DFT results

- YLiSTe (P3m1): DFT-r2SCAN mean electron mass 0.89 electron masses
- SnRh (P6<sub>3</sub>/mmc): SG4 (remark: without LO-TO splitting) top optical phonon 211 cm⁻¹
- Ga<sub>3</sub>PSb<sub>2</sub> (P3m1): DFT-PBEsol density of states within about 0.2 eV of the Fermi level 0.049 states/eV per atom
- Ba<sub>4</sub>CaSe<sub>3</sub>S<sub>2</sub> (Cm), in the unit cell of CaPb<sub>4</sub>Se<sub>3</sub>S<sub>2</sub>: DFT-PBEsol theoretical smallest direct gap 1.379 eV
- BaInFeF6 (P3m1, trigonal): DFT-r2SCAN theoretical band gap 1.11 eV
- Ni4InSb (C2/m), on the lattice of Ni4AgSb: r2SCAN+rVV10 density of states within about 0.2 eV of the Fermi level 0.612 states/eV per atom
- Rh<sub>3</sub>Hf<sub>2</sub>Sc (P4/mmm): DFT-r2SCAN energy of formation -0.96 eV per atom
- ZrSnS<sub>3</sub>Se (Cm): LDA (VWN) density of states within about 0.2 eV of the Fermi level 0.181 states/eV per atom